Calculated properties

PBE gives the neutral point defect Ti_{Mo} (site 1 of 3) in TiMo7N8 (P3m1, no. 156) (32-atom simulation cell) a density of states N(E) averaged over approximately EF ± 0.4 eV of 0.466 states/eV per atom.
PBEsol gives ordered Hf0.75Zr0.25N (Cmmm, no. 65) (+0.75% biaxial epitaxial strain on (001), i.e. {110} referred to the cubic parent cell) a density of states N(E) averaged over approximately EF ± 0.4 eV of 0.300 states/eV per atom.
PBE gives a neutral Pt-on-Ru antisite in RuPt4 (I4/mmm) (25-atom cell) a density of states N(E) averaged over approximately EF ± 0.4 eV of 1.355 states/eV per atom.
r2SCAN+rVV10 gives the point defect Bi_{V} in WVS4 (P-6m2, no. 187) (1/4 substitution) a density of states N(E) averaged over approximately EF ± 0.4 eV of 0.233 states/eV per atom, a spin polarisation in the vicinity of the Fermi level of 10.46 %, a total magnetic moment per cell of 3.32 μ_B and a highest spin magnetic moment among all atomic sites of 1.125 μ_B.
r2SCAN predicts that the neutral point defect V_{Cu} in Cu2Al3 (P-1, no. 2) (35-atom simulation cell) has a density of states N(E) averaged over approximately EF ± 0.4 eV of 0.317 states/eV per atom.
PBEsol predicts that the point defect Zr_{Ca} in hexagonal Laves phase CaMg2 (1/12 substitution) has a density of states N(E) averaged over approximately EF ± 0.4 eV of 0.729 states/eV per atom.
optB86b-vdW gives B20 PtAl (P213, no. 198) (remark: doubtful) a density of states N(E) averaged over approximately EF ± 0.4 eV of 0.184 states/eV per atom.
PBE gives a neutral S vacancy (site 4 of 4) in NbMo3S8 (Pmm2) (24-atom cell) a density of states N(E) averaged over approximately EF ± 0.4 eV of 0.329 states/eV per atom.
PBEsol predicts that the point defect Sb_{Si} (site 2 of 3) in ZrTi3Si3Ge (Pm, no. 6) (8.33% Sb-doped, at a (001) biaxial strain of +2.4% (ordered structure's axes)) has a density of states N(E) averaged over approximately EF ± 0.4 eV of 0.486 states/eV per atom.
PBEsol predicts that Pb substituting for Ag in La2AgCuSi2 (P-6m2) (1 in 4) has a density of states N(E) averaged over approximately EF ± 0.4 eV of 0.637 states/eV per atom.
r2SCAN predicts that MgSnN2 (P-6m2) has a density of states N(E) averaged over approximately EF ± 0.4 eV of 0.031 states/eV per atom.
AM05 predicts that SrNb3O6 (R3m, no. 160) has a density of states N(E) averaged over approximately EF ± 0.4 eV of 0.443 states/eV per atom.
PBEsol gives the point defect Cd_{Sc} in ScTaPd6 (P4/mmm, no. 123) (1/4 substitution) a density of states N(E) averaged over approximately EF ± 0.4 eV of 0.141 states/eV per atom.
PBEsol predicts that LaScGe2Si2 (P2, no. 3) has a density of states N(E) averaged over approximately EF ± 0.4 eV of 0.459 states/eV per atom.
PBE predicts that the point defect Ru_{Os} in hexagonal close-packed Os (1/36 substitution) has a density of states N(E) averaged over approximately EF ± 0.4 eV of 0.612 states/eV per atom.
r2SCAN gives the neutral point defect Cu_{i} in Cu (27-atom simulation cell) a density of states N(E) averaged over approximately EF ± 0.4 eV of 0.303 states/eV per atom.
LDA predicts that the point defect Ta_{Nb} (site 2 of 2) in Nb2WMoS8 (Pmm2, no. 25) (1/4 substitution) (remark: doubtful: the cells may differ in a second way, such as a distortion that only some of them made, so their differences needn't come from the stated change) has a density of states N(E) averaged over approximately EF ± 0.4 eV of 0.361 states/eV per atom.
PBE+D3(BJ) predicts that the neutral point defect V_{Se} (next to 3 W) in NbWS2Se2 (P3m1, no. 156) (24-atom simulation cell) has a density of states N(E) averaged over approximately EF ± 0.4 eV of 0.448 states/eV per atom.
PBEsol predicts that ZrNbCN (R3m, no. 160) has a density of states N(E) averaged over approximately EF ± 0.4 eV of 0.332 states/eV per atom.
r2SCAN predicts that the point defect Te_{P} in Ga2NP (P3m1, no. 156) (1/9 substitution) (remark: doubtful) has a density of states N(E) averaged over approximately EF ± 0.4 eV of 0.067 states/eV per atom.
TPSS gives the point defect Sr_{Th} in ThSc3As4 (Pm-3m, no. 221) (1/4 substitution) a density of states N(E) averaged over approximately EF ± 0.4 eV of 0.211 states/eV per atom.
PBE predicts that ZrNbC2 (R-3m) has a density of states N(E) averaged over approximately EF ± 0.4 eV of 0.314 states/eV per atom.
SCAN predicts that Ba2CaPbO (P4/mmm, no. 123) has a density of states N(E) averaged over approximately EF ± 0.4 eV of 0.202 states/eV per atom.
PBEsol predicts that the point defect W_{Ta} in ZrTaC2 (R-3m, no. 166) (with 25% tungsten) has a density of states N(E) averaged over approximately EF ± 0.4 eV of 0.296 states/eV per atom.